First-principles data

Crystal & Space group & System & Theory & Remark & Indium 3d core-electron binding energy minus its value at the same site in the defect-free lattice [eV] & In 3d BE shift referenced to the mean over In sites in the pristine host [eV] & In 3d initial-state CLS vs. the equivalent site in defect-free bulk [eV] & Final-state contribution to the In 3d core-level shift relative to the same site in the perfect crystal [eV] \\
\hline
InGaZnO$_{4}$ & P2/m, monoclinic & oxygen-site phosphorus (PO), Ga and Zn ordered in rows, charge -1, on the O site with 1 Zn at 1.98 Å and 3 In at 2.15 to 2.17 Å, atom: In with 5 O at 2.09 to 2.32 Å and 1 P at 2.39 Å, 2.4 Å from the defect & r2SCAN ΔSCF & such values missed their lab check, which had only other elements & -0.61 & -0.59 & -0.30 & -0.31 \\